| Formula | Theory | Remark | Result |
|---|---|---|---|
| ZrMo2 (111) (Fd-3m) on top of SrSi6N8 (010) (Imm2) | r2SCAN+rVV10 | this method failed a lab check: work of separation | work of separation (WoS) 3.32 J/m2 |
| 4H-SiC/a-Y0.8P0.2O1.7 interface | r²SCAN | a learned potential made the glass | gate dielectric density 4.42 g/cm³; ε_inf (insulator) 3.33 |
| Ti3C2Cl2/HfSe2 monolayer | r2SCAN+rVV10 with HSE06 band edges | this method failed a lab check: a barrier's change between two contacts, against spectra | electron Schottky barrier 0.236 eV; hole Schottky barrier 0.900 eV |
| P-6m2 ZrTe(10-11) on R3m GeTe(11-20) | r2SCAN+rVV10 with HSE06 band edges | this method failed a lab check: a barrier's change between two metals on one substrate | electron Schottky barrier 0.456 eV |